Simulation summary

amorphous Si3N4 with 4.3 NH2 and 4.3 NH per nm², reaction N-H* + SiH3(NiPr2) → N-SiH3* + HNiPr2 (first ligand exchange), 1.16 nm² supercell; transition-state theory on HSE06-D3(BJ)//r²SCAN+rVV10 (remark: r2SCAN+rVV10 missed its lab check on barriers; its edge-sharing tetrahedra may be unusually reactive; one patch of a glass that a learned potential made); log10 of the rate constant of crossing the barrier in s⁻¹ (from the adsorbed state, 100 °C): -2.0; log10 of the rate constant of crossing the barrier in s⁻¹ (from the adsorbed state, 200 °C): 1.1; log10 of the rate constant of crossing the barrier in s⁻¹ (from the adsorbed state, 300 °C): 3.0; log10 of the rate constant of crossing the barrier in s⁻¹ (from the adsorbed state, 400 °C): 4.4
a-SiO2 (4.1 OH/nm²), reaction O-H* + O-Si(OH)3* → (O)2Si(OH)2* + H2O (condensation; following O-H* + SiCl4 → O-SiCl3* + HCl and then O-SiCl3* + H2O → O-SiCl2(OH)* + HCl and then O-SiCl2(OH)* + H2O → O-SiCl(OH)2* + HCl and then O-SiCl(OH)2* + H2O → O-Si(OH)3* + HCl; the grafted Si is bonded to one O of the surface), 1.45 nm² supercell; transition-state theory on HSE06-D3(BJ)//r²SCAN+rVV10 with a ωB97M-V cluster correction (remark: not checked against measurements; one patch of a glass that a learned potential made; this method's largest rise lies between other states); log10 of the rate constant of crossing the barrier in s⁻¹ (100 °C): -2.6; log10 of the rate constant of crossing the barrier in s⁻¹ (200 °C): 0.4; log10 of the rate constant of crossing the barrier in s⁻¹ (300 °C): 2.4; log10 of the rate constant of crossing the barrier in s⁻¹ (400 °C): 3.8
Ge(100)-(2×1), with one H on each dimer atom, etch step (*Ge)2(*GeH)GeH + H2O(g) + H2O(g) → (*Ge)2GeH(OH) + *GeH2 + H2O(g) (H2O breaking the Ge-Ge dimer bond, with a second H2O as the proton's relay), 1.28 nm² cell; transition-state theory on r²SCAN+rVV10 (remark: this method missed its lab check on barriers); log10 of the rate constant of crossing the barrier in s⁻¹ (from the adsorbed state, 25 °C): -9.6; log10 of the rate constant of crossing the barrier in s⁻¹ (from the adsorbed state, 250 °C): -0.8; log10 of the rate constant of crossing the barrier in s⁻¹ (from the adsorbed state, 600 °C): 3.7